Computed values

1. Ge(001)-(2×1)-Cl surface, reaction SiH2(g) + Cl* → SiH2Cl* (insertion in a surface bond) at a surface Ge atom, surface supercell of 2.56 nm²: r²SCAN+rVV10 (remark: a structure isn't fully relaxed; other bonds change too) zero-point correction to ETS, with the separated reactants as the zero of energy 0.14 eV, change in zero-point energy from the separated reactants to the product 0.18 eV